Formula	System	Functional	Remark	Result
magnesium heptaboride (011) (Imma) on a TaRuSb(110) (F-43m) substrate	-	r²SCAN+rVV10	-	W_sep 3.05 J/m^2; minimum atom–atom distance between film and substrate 2.16 Å; interface dipole 0.92 eV
molybdenum(111)–single-layer phosphorene interface	-	r²SCAN+rVV10	the sheet didn't stay whole	W_ad (unrelaxed) 5.926 J/m^2; out-of-plane spacing between the 2D layer and the electrode 1.422 Å; work function Φ of the contact 4.126 eV; vacuum level change (sheet-covered minus bare surface) 0.691 eV
Y in place of Co at the interface of CoSi2(001) on Si(001), with half a plane of Co	1.69×10¹⁴ per cm²	DFT-HSE06	another sort of site lies lower; a lone dopant may differ; an idealized interface; the same calculation in r2SCAN failed its lab check	Schottky barrier height for electrons, φ_Bn 0.17 eV; p-type Schottky barrier height 0.99 eV
Nb3Si2(100) (P4/mbm) on a gallium nitride (110) (F-43m) substrate	-	r²SCAN+rVV10	-	minimum atom–atom distance between film and substrate 1.86 Å; interface dipole -0.95 eV
TaIr/gallium arsenide (110) metal-semiconductor junction	-	DFT-r2SCAN	-	interface energy per unit area 1.35 J/m^2
hafnium dihydride (101) (I4/mmm) on a lanthanum indate (110) (Pnma) substrate	-	r²SCAN+rVV10	-	minimum atom–atom distance between film and substrate 1.93 Å; interface dipole 1.14 eV
Cmcm YSi(010) on C2221 BaNb2O6(001)	-	r²SCAN+rVV10	-	minimum atom–atom distance between film and substrate 2.16 Å; interface dipole -1.43 eV
Ni(111) on SiC(110) (zinc blende structure)	-	r²SCAN+rVV10	-	vertical distance across the interface 1.76 Å
bismuth oxychloride (001) (P4/nmm) on a magnesium ditelluride (110) (Pa-3) substrate	-	r²SCAN+rVV10	-	W_sep 0.32 J/m^2; minimum atom–atom distance between film and substrate 2.42 Å; interface dipole -0.16 eV
aluminum antimonide (100) (F-43m)/InGaSb2(001) (P-4m2) [zincblende (100)] heterojunction, fit 4	-	r²SCAN+rVV10 with HSE06 band edges	not checked against measurements	valence band lineup (AlSb measured from InGaSb2) -0.60 eV; conduction band lineup (AlSb measured from InGaSb2) 0.84 eV
ruthenium diboride (110) (Pmmn) on a triiron aluminide (100) (Fm-3m) substrate	-	r²SCAN+rVV10	-	W_sep 4.18 J/m^2; minimum atom–atom distance between film and substrate 2.02 Å; contact potential difference Φ(RuB2) − Φ(Fe3Al) 1.35 eV
TaRu/cadmium telluride (001) metal-semiconductor junction	-	DFT-r2SCAN	-	interface energy per unit area 0.65 J/m^2
copper(I) bromide (110) (F-43m) on an AlInAs2(112) (P-4m2) [zincblende (110)] substrate, fit 2	-	r²SCAN+rVV10	-	W_sep 0.90 J/m^2; d_min across the interface 2.28 Å; interface dipole -0.11 eV
W(110) on NbSi2(0001) (C40 structure)	-	r²SCAN+rVV10	this method failed its lab check	W_sep 5.08 J/m^2; work of adhesion (capped at twice the metal surface energy) 5.08 J/m^2; contact angle 73 degrees
yttrium fluoride (101) (Pnma) on a nickel disilicide (111) (Fm-3m) substrate	-	r²SCAN+rVV10	this method missed its lab check	film material's bulk static relative permittivity normal to the interface 11.8; clamped-ion bulk permittivity of the film material in the film thickness direction 2.56
tungsten disilicide (001) (I4/mmm)/InGaAs2(100) (P-4m2) [zincblende (110)] stack	-	r²SCAN+rVV10 with HSE06 band edges	this method failed a lab check: a barrier's change between two metals on one substrate	n-SBH -0.01 eV; p-SBH 0.57 eV
interstitial F at the In0.5Al0.5As/InP(001) interface	1.43×10¹⁴/cm²	DFT-r2SCAN	-	energy difference, bulk interstitial in InP minus principal interface site 0.59 eV; relative energy of the interface interstitial (main interface site as zero) 0.00 eV; energy difference, bulk interstitial in In0.5Al0.5As minus principal interface site 0.00 eV
barium zinc oxysulfide (010) (Cmcm) on a cesium auride (100) (Pm-3m) substrate	-	r²SCAN+rVV10	-	W_sep 0.70 J/m^2; minimum atom–atom distance between film and substrate 3.14 Å; interface dipole 0.25 eV
strontium/Cd2SeTe(110) metal-semiconductor junction	-	r²SCAN with HSE06 band edges	this method failed a lab check: a barrier's change between two contacts on one III–V crystal; this method failed a lab check: a barrier's change between two nitrides or other such compounds on Si or Ge	n-SBH -0.50 eV; p-SBH 1.59 eV
tungsten(100)–single-layer molybdenum ditelluride interface	-	r²SCAN+rVV10	the sheet didn't stay whole	W_ad (unrelaxed) 2.210 J/m^2; out-of-plane spacing between the 2D layer and the electrode 2.396 Å; work function Φ of the contact 4.208 eV; vacuum level change (sheet-covered minus bare surface) 0.089 eV
SiGe (12.5% Ge)–SiGe (25% Ge) heterointerface on Si0.75Ge0.25(001)	-	HSE06+SOC	-	conduction band lineup (Si0.75Ge0.25 measured from Si0.875Ge0.125) 0.103 eV; valence band lineup (Si0.875Ge0.125 measured from Si0.75Ge0.25) -0.080 eV; computed energy gap of Si0.875Ge0.125 0.997 eV; computed energy gap of Si0.75Ge0.25 1.020 eV
Ca-terminated calcium stannate (010)/ruthenium(0001) interface	-	r²SCAN+rVV10	this method failed a lab check: a work of adhesion's change between two substrates	W_sep 1.21 J/m^2; work of adhesion (capped at twice the metal surface energy) 1.21 J/m^2; contact angle 129 degrees
GaAsP (56.25% P)–In0.5625Ga0.4375As0.1875P0.8125 heterointerface on GaAs(001)	-	HSE06+SOC	-	conduction band lineup (In0.5625Ga0.4375As0.1875P0.8125 measured from GaAs0.4375P0.5625) -0.251 eV; valence band lineup (GaAs0.4375P0.5625 measured from In0.5625Ga0.4375As0.1875P0.8125) 0.129 eV; computed energy gap of GaAs0.4375P0.5625 1.711 eV; computed energy gap of In0.5625Ga0.4375As0.1875P0.8125 1.588 eV
AlGaN (81.25% Al)–AlGaN (56.25% Al) heterointerface on GaN(0001)	-	HSE06+SOC	-	conduction band lineup (Al0.5625Ga0.4375N measured from Al0.8125Ga0.1875N) -0.360 eV; computed energy gap of Al0.8125Ga0.1875N 4.669 eV; computed energy gap of Al0.5625Ga0.4375N 4.217 eV
dicobalt silicide (100) (Pnma) on a gadolinium antimonide (100) (Fm-3m) substrate	-	r²SCAN+rVV10	-	W_sep 2.78 J/m^2; minimum atom–atom distance between film and substrate 2.47 Å; contact potential difference Φ(Co2Si) − Φ(GdSb) -0.02 eV
lanthanum monoselenide (100) (Fm-3m) on an indium phosphide (110) (F-43m) substrate	-	r²SCAN+rVV10	this method failed a lab check: work of separation	W_sep 1.17 J/m^2
film of MgO0.86N0.1 on gallium arsenide	-	DFT-r2SCAN	a learned potential made the glass; this method failed its lab check	insulator density 2.930 g cm⁻³; optical dielectric constant of the insulator 3.139
copper indium sulfide (110) (I-42d)/zinc tin phosphide (110) (I-42d) heterojunction	-	DFT-HSE06	not checked against measurements	valence band lineup (CuInS2 measured from ZnSnP2) -0.14 eV; conduction band lineup (CuInS2 measured from ZnSnP2) -0.67 eV
P4mm BaTiO3(110), distorted by relaxation, on monolayer MoSe2	-	r²SCAN+rVV10	this method missed its lab check	clamped-ion bulk permittivity of the film material in the film thickness direction 5.81
YGa/AlGaN2(000-1) metal-semiconductor junction	-	DFT-r2SCAN	-	interface energy per unit area 0.74 J/m^2
zirconia(110) (Fm-3m) (distorted by relaxation) on a titanium nitride (100) (Fm-3m) substrate	-	r²SCAN+rVV10	it rests on a soft mode; an idealized interface; this method failed its lab check	inverse interfacial capacitance density including ionic relaxation 1.3 m²/F; relaxed-ion EOT penalty 0.5 Å
indium(001) (I4/mmm) on a HgCdTe2(001) (P-4m2) [zincblende (100)] substrate	-	r²SCAN+rVV10	-	minimum atom–atom distance between film and substrate 2.91 Å; interface dipole -0.55 eV